Experiment gives FePt2Ni (P4/mmm) a = 3.871, c = 3.635 Å (ferronickelplatinum). According to DFT (r2SCAN), tetragonal FePt2Ni (space group P4/mmm) has a lattice constant a of 3.857 Å and a cell parameter along the c axis of 3.639 Å.